Computed values

When Pd₂Sc₃Zn₄ (C2/m) is calculated with DFT (r2SCAN), the average Bader volume of Sc is 11.7 Å^3, the average Bader volume of Pd is 21.1 Å^3 and the average Bader volume of Zn is 19.0 Å^3. We ran DFT (r2SCAN) on Ba₃InO₉Zr₂ (P3̄m1) and found that its average Bader volume of Ba is 22.9 Å^3, its average Bader volume of In is 11.0 Å^3, its average Bader volume of Zr is 9.8 Å^3 and its average Bader volume of O is 14.1 Å^3. We ran r2SCAN+rVV10 on C₁₀H₁₀O₁₂Zn₂ (P2₁/c) and found that its average Bader volume of Zn is 10.2 Å^3, its average Bader volume of H is 2.7 Å^3, its average Bader volume of C is 7.8 Å^3 and its average Bader volume of O is 16.0 Å^3. We ran DFT (r2SCAN) on Al₇Ni₁₆Sc₆ (Fm3̄m) and found that its average Bader volume of Sc is 11.5 Å^3, its average Bader volume of Ni is 17.3 Å^3 and its average Bader volume of Al is 6.7 Å^3. We ran r2SCAN+rVV10 on C14H15AlBCl4NO2 (P-1) and found that its average Bader volume of N is 8.8 Å^3, its average Bader volume of H is 6.0 Å^3, its average Bader volume of Al is 4.5 Å^3, its average Bader volume of B is 2.3 Å^3, its average Bader volume of C is 10.6 Å^3 and its average Bader volume of O is 16.6 Å^3. When HfAl2 (I41/amd) is calculated with DFT (r2SCAN), the average Bader volume of Hf is 17.1 Å^3 and the average Bader volume of Al is 17.6 Å^3. When AlRu₃Ti₄ (Pmmm) is calculated with DFT (r2SCAN), the average Bader volume of Ti is 9.8 Å^3, the average Bader volume of Ru is 21.0 Å^3 and the average Bader volume of Al is 15.7 Å^3. We ran DFT (r2SCAN) on brizziite (NaO₃Sb) and found that its average Bader volume of Na is 8.4 Å^3, its average Bader volume of Sb is 9.2 Å^3 and its average Bader volume of O is 15.7 Å^3. We ran DFT (r2SCAN) on Hf₄O (Cmce) and found that its average Bader volume of Hf is 20.3 Å^3 and its average Bader volume of O is 9.9 Å^3. We ran r2SCAN+rVV10 on MnTa₃Te₈ (R3m) and found that its average Bader volume of Mn is 12.4 Å^3, its average Bader volume of Ta is 16.3 Å^3 and its average Bader volume of Te is 33.2 Å^3. We ran DFT (r2SCAN) on AlGaSnTa₅ (Fmmm) and found that its average Bader volume of Ta is 17.5 Å^3, its average Bader volume of Ga is 17.0 Å^3, its average Bader volume of Al is 13.5 Å^3 and its average Bader volume of Sn is 21.5 Å^3. When La2Pd15Au2 (R-3m) is calculated with DFT (r2SCAN), the average Bader volume of La is 20.7 Å^3, the average Bader volume of Pd is 16.7 Å^3 and the average Bader volume of Au is 18.9 Å^3. We ran DFT (r2SCAN) on In₂Sr₄Zn (R3̄m) and found that its average Bader volume of Sr is 25.1 Å^3, its average Bader volume of Zn is 36.0 Å^3 and its average Bader volume of In is 62.3 Å^3. We ran r2SCAN+U on Ba₃Br₂Fe₂O₅ (I2₁3) and found that its average Bader volume of Ba is 25.9 Å^3, its average Bader volume of Fe is 10.1 Å^3, its average Bader volume of O is 17.0 Å^3 and its average Bader volume of Br is 37.0 Å^3. We ran DFT (r2SCAN) on HfNi₁₂Zn₃ (P4/mmm) and found that its average Bader volume of Hf is 11.7 Å^3, its average Bader volume of Ni is 11.6 Å^3 and its average Bader volume of Zn is 10.5 Å^3. When Ag₂I₄KLi (I222) is calculated with r2SCAN+rVV10, the average Bader volume of K is 22.6 Å^3, the average Bader volume of Li is 4.0 Å^3, the average Bader volume of Ag is 23.9 Å^3 and the average Bader volume of I is 48.1 Å^3. When Nb₂RuZn₃ (P6₃/mmc) is calculated with DFT (r2SCAN), the average Bader volume of Nb is 15.9 Å^3, the average Bader volume of Ru is 18.4 Å^3 and the average Bader volume of Zn is 13.1 Å^3. When AuGeSc (P6̄2m) is calculated with DFT (r2SCAN), the average Bader volume of Sc is 11.4 Å^3, the average Bader volume of Au is 23.3 Å^3 and the average Bader volume of Ge is 20.0 Å^3. We ran DFT (r2SCAN) on CaPd (Pnma) and found that its average Bader volume of Ca is 14.6 Å^3 and its average Bader volume of Pd is 31.7 Å^3. When H₇OsRb₃ (P4₂/mnm) is calculated with DFT (r2SCAN), the average Bader volume of Rb is 29.8 Å^3, the average Bader volume of Os is 19.3 Å^3 and the average Bader volume of H is 10.5 Å^3. We ran DFT (r2SCAN) on AuCoFe₂N (P4/mmm) and found that its average Bader volume of Fe is 9.6 Å^3, its average Bader volume of Co is 10.1 Å^3, its average Bader volume of Au is 19.9 Å^3 and its average Bader volume of N is 8.6 Å^3. When Sc4Ir5In (P4/mmm) is calculated with DFT (r2SCAN), the average Bader volume of Sc is 9.4 Å^3, the average Bader volume of Ir is 22.9 Å^3 and the average Bader volume of In is 14.2 Å^3. When Na2PbTcCl8 (P2/m) is calculated with r2SCAN+rVV10, the average Bader volume of Na is 9.3 Å^3, the average Bader volume of Pb is 24.8 Å^3, the average Bader volume of Tc is 12.5 Å^3 and the average Bader volume of Cl is 32.0 Å^3. When Bi₂MgO₄ (C2/m) is calculated with DFT (r2SCAN), the average Bader volume of Bi is 20.9 Å^3, the average Bader volume of Mg is 4.9 Å^3 and the average Bader volume of O is 14.6 Å^3.